DFT results

At the PBEsol+D3(BJ)-ATM level, UPtSn in P-62m shows an energy of formation of -0.36 eV/atom.
At the HSEsol level, the (100) surface of SrZn2Sn2 in P21/m (9.4 Å film) shows a theoretical band gap of 0.00 eV.
At the DFT (PBEsol) level, a neutral Rb interstitial in Rb2TcF6 in P-3m1 (27-atom cell) shows a largest shift of a host atom of 1.875 Å.
According to SG4, the (110) face of beta-SrHN (slab thickness = 10.4 Å) has a theoretical band gap of 1.47 eV.
At the SevenNet-l3i5 (machine-learned potential) level, Nb2MoAl12 in Cm shows an energy of formation of -0.28 eV/atom.
At the HSE06 hybrid DFT level, CaCu3Si3GeO12 in R-3 shows a shear modulus (Hill average) of 174.7 GPa, a Young's modulus (Hill average) of 430.3 GPa, a largest spin moment on one atom of 0.757 μB, an energy of mixing from CaCu3Ge4O12 and CaCu3Si4O12 in the Im-3 structure of 6.372 meV/atom, a Poisson's ratio (Hill average) of 0.232 and a longitudinal speed of sound in a polycrystal of 9.442 km/s.
At the r²SCAN+rVV10 level, a Fe substitutional on Mo (Fe_Mo) in TiMo2TaS8 in P-6m2 (sublattice concentration 1/6) shows a density of states within about 0.4 eV of the Fermi level of 0.363 states/eV per atom, a spin polarisation near the Fermi level of 29.23 % and a largest spin moment on one atom of 1.762 μB.
At the SCAN+rVV10 level, Ca2Pt3Cu in R-3m shows a density of states within about 0.4 eV of the Fermi level of 0.493 states/eV per atom.
At the rMS-RPBEl level, Sc2FeAg in P4/mmm shows a density of states within about 0.2 eV of the Fermi level of 0.473 states/eV per atom and a mean Fermi velocity of 5.024 10⁵ m/s.
According to DFT (PBEsol), the (100) face of In4SbTe3 in I4/mmm (slab thickness = 15.3 Å) has a surface energy of 0.30 J/m2.
According to TM, BaCaTe2 in R-3m has a mean electron mass of 0.37 m_e.
According to DFT (PBEsol), the (10-10) face of MgZn2-type Mg2Eu (slab thickness = 5.4 Å) (remark: doubtful) has a density of states within about 0.2 eV of the Fermi level of 1.260 states/eV per atom.
At the r²SCAN+SOC level, Pt2AuZn3 in P4/mmm (remark: doubtful: it includes the strain energy of another functional's geometry) shows an energy of formation of -0.46 eV/atom.
According to HSE06 hybrid DFT, the (001) face of LaNiAu2 in Cmcm (slab thickness = 3.7 Å) (remark: doubtful) has a work function of 4.66 eV.
According to HSE06 hybrid DFT, the (11-20) face of Mg2Cd3SeTe4 in R3m (slab thickness = 6.8 Å) has a theoretical band gap of 2.53 eV.
According to MACE-MPA-0 (machine-learned potential), YNp3H8 in Pm-3m has a bulk modulus of 69 GPa.
According to HSE06 hybrid DFT, a 2D form of AsP5 has a theoretical widest gap near the Fermi level of 1.685 eV and a theoretical gap between filled and empty levels of 1.685 eV.
At the HLE16 level, the (100) surface of CaHOF in Pmn21 (7.0 Å film) shows an ionization energy of 7.44 eV.
At the HSE06 hybrid DFT level, the (11-20) face of Cd4ZnSe5 in R3m (slab thickness = 8.5 Å) shows a mean distance to the nearest neighbour of 2.550 Å, a distance between the film's outermost nuclei of 6.944 Å and a shortest distance between two atoms of 2.401 Å.
According to r2SCAN meta-GGA, the neutral P vacancy (V_P) (site 2 of 8) in In3GaAl4P8 in Pm (pure-element reservoirs, 32-atom supercell) has a defect formation energy of 4.09 eV.
At the r2SCAN meta-GGA level, Zr2InAl in I-4m2 shows a lattice constant a of 4.168 Å, a lattice constant c of 9.716 Å, a density of 6.380 g/cm³, a mean distance to the nearest neighbour of 2.947 Å and a shortest distance between two atoms of 2.947 Å.
At the DFT (PBEsol) level, a thin (11-20)-oriented layer of Ti2GaN (approximately 9 Å thick, indexed in the ordered unit cell, with Zr on the outermost Ti sites) shows a mean distance to the nearest neighbour of 2.203 Å, a height between the outermost atoms of 7.676 Å and a distance from a replaced site to the nearest atom of the rest of the film of 2.032 Å.
According to DFT (PBEsol), Cu5Sb in C2/m has a bulk modulus of 132 GPa.
According to WC, a neutral As-on-Se antisite defect (As_Se) in La4As3Se in P2/c (pure-element reservoirs, 32-atom supercell) (remark: doubtful: it includes the strain energy of another functional's geometry) has a defect formation energy of 1.23 eV.
At the OFR2 level, a neutral Cu-on-Ru antisite defect (Cu_Ru) in RuCu2O5 in C2/m (32 atoms per supercell) shows a density of states within about 0.4 eV of the Fermi level of 0.576 states/eV per atom.
At the BEEF-vdW level, a 2D form of VSn2Se6 in C2/m (2-layer stack) (remark: doubtful: the cells may differ in a second way, such as a distortion that only some of them made, so their differences needn't come from the stated change) shows a theoretical band gap of 0.00 eV.
At the DFT (PBEsol) level, the (100) face of AgGa2AsSe2 in I-4m2 (slab thickness = 8.0 Å) shows a theoretical band gap of 0.00 eV.
According to r2SCAN meta-GGA, ThTa2O7 in C2/m has a lattice constant a of 15.49 Å, a lattice constant b of 3.886 Å and a lattice constant c of 8.352 Å.
According to DFT-LDA, the (001) face of NaSO2 in P2/c (slab thickness = 11.5 Å) has a work function of 3.98 eV.
At the r2SCAN meta-GGA level, InGaCuO4 in Cm shows a density of states within about 0.4 eV of the Fermi level of 0.184 states/eV per atom, a spin polarisation near the Fermi level of -93.91 % and a largest spin moment on one atom of 0.669 μB.
At the r2SCAN meta-GGA level, Zr2Pt2GaBi in I-42d shows an energy of formation of -1.00 eV/atom.
According to r²SCAN+D3(BJ), the neutral Th vacancy (V_Th) in ThNAt in P4/nmm (24 atoms per supercell) (remark: doubtful: the moment doesn't fit the electron count, so bands are partly filled on this k-mesh) has a net spin moment of the cell of 3.339 μB and a largest spin moment on one atom of 0.525 μB.